Simulation summary

[DFT-PBEsol] trigonal CuGe4 (No. 152): density of electronic states g(E) within roughly 0.4 eV on either side of the Fermi level = 0.409 states/eV per atom
[DFT (r2SCAN)] Ti2Co (Fd-3m), Mg substituting for Ti (6-fold site), 1 in 16: density of electronic states g(E) within roughly 0.4 eV on either side of the Fermi level = 1.098 states/eV per atom